Calculated properties

1. Tl2SrP4O12 [I-4]: HSE06 calculated smallest valence-to-conduction band separation at the same k-point 5.96 eV